Crystal  Space group  Method  Result
Y2IrGa3  P63/mmc  r²SCAN  unscreened free-carrier plasma energy ħω_p 2.05 eV; minimum unscreened ħω_p over polarizations 1.86 eV; lowest-energy plasmon 15.08 eV; solar absorptance at zero transmittance 49 %; luminous transmittance T_lum for a 10 nm thin film 22 %; width of the hyperbolic region 0.00 eV
Mg8Zn2Ga  C2/m  r²SCAN  unscreened free-carrier plasma energy ħω_p 5.80 eV; minimum unscreened ħω_p over polarizations 5.64 eV; lowest-energy plasmon 11.62 eV; LSPR quality factor −ε′/ε″ (λ = 633 nm) 1.1; solar absorptance at zero transmittance 20 %; luminous transmittance T_lum for a 10 nm thin film 14 %
Pd7As2Se2  C2/m  r²SCAN  unscreened free-carrier plasma energy ħω_p 3.45 eV; minimum unscreened ħω_p over polarizations 3.01 eV; lowest-energy plasmon 18.12 eV; LSPR quality factor −ε′/ε″ (λ = 633 nm) 0.24; solar absorptance at zero transmittance 42 %; luminous transmittance T_lum for a 10 nm thin film 30 %
CaNi4B  P6/mmm  r²SCAN  unscreened free-carrier plasma energy ħω_p 3.19 eV; minimum unscreened ħω_p over polarizations 3.12 eV; lowest-energy plasmon 13.28 eV; LSPR quality factor −ε′/ε″ (λ = 633 nm) 0.28; solar absorptance at zero transmittance 40 %; luminous transmittance T_lum for a 10 nm thin film 26 %
BaPdAu2  R-3m  r²SCAN  unscreened free-carrier plasma energy ħω_p 5.12 eV; minimum unscreened ħω_p over polarizations 2.53 eV; lowest-energy plasmon 20.09 eV; LSPR quality factor −ε′/ε″ (λ = 633 nm) 0.14; solar absorptance at zero transmittance 48 %; luminous transmittance T_lum for a 10 nm thin film 41 %
LaZrZn4  P6/mmm  r²SCAN  unscreened free-carrier plasma energy ħω_p 3.18 eV; minimum unscreened ħω_p over polarizations 1.27 eV; lowest-energy plasmon 13.08 eV; solar absorptance at zero transmittance 45 %; luminous transmittance T_lum for a 10 nm thin film 26 %; width of the hyperbolic region 0.00 eV
NbWB2  Amm2  r²SCAN  unscreened free-carrier plasma energy ħω_p 6.25 eV; minimum unscreened ħω_p over polarizations 5.53 eV; LSPR quality factor −ε′/ε″ (λ = 633 nm) 0.06; solar absorptance at zero transmittance 39 %; luminous transmittance T_lum for a 10 nm thin film 25 %; width of the hyperbolic region 0.00 eV
V2Fe2Co2GeSi  P-4m2  r²SCAN  unscreened free-carrier plasma energy ħω_p 1.76 eV; lowest-energy plasmon 21.47 eV; solar absorptance at zero transmittance 43 %; luminous transmittance T_lum for a 10 nm thin film 8 %; width of the hyperbolic region 0.00 eV; avg. Im ε_inter for λ from 800 to 2500 nm 19
Hf4Ru3Rh  Pmmm  r²SCAN  unscreened free-carrier plasma energy ħω_p 4.41 eV; minimum unscreened ħω_p over polarizations 4.18 eV; lowest-energy plasmon 12.57 eV; solar absorptance at zero transmittance 47 %; luminous transmittance T_lum for a 10 nm thin film 28 %; width of the hyperbolic region 0.00 eV
La2PtGa2  C2/m  r²SCAN  unscreened free-carrier plasma energy ħω_p 2.75 eV; minimum unscreened ħω_p over polarizations 1.88 eV; lowest-energy plasmon 12.71 eV; LSPR quality factor −ε′/ε″ (λ = 633 nm) 0.28; solar absorptance at zero transmittance 43 %; luminous transmittance T_lum for a 10 nm thin film 36 %
Na2HgPb  F-43m  r²SCAN  unscreened free-carrier plasma energy ħω_p 3.34 eV; lowest-energy plasmon 9.41 eV; solar absorptance at zero transmittance 43 %; luminous transmittance T_lum for a 10 nm thin film 13 %; avg. Im ε_inter for λ from 800 to 2500 nm 21
LaV2Ir2  I4/mmm  r²SCAN  unscreened free-carrier plasma energy ħω_p 3.38 eV; minimum unscreened ħω_p over polarizations 2.03 eV; lowest-energy plasmon 12.84 eV; solar absorptance at zero transmittance 45 %; luminous transmittance T_lum for a 10 nm thin film 21 %; width of the hyperbolic region 0.00 eV